Calculated properties

diffusion of Si along the fcc Ir Σ5 (310)[001] symmetric tilt GB by RPBE (remark: the same calculation in r2SCAN missed its lab check) -> solute segregation energy from the preferred site in bulk iridium (negative for binding) -0.89 eV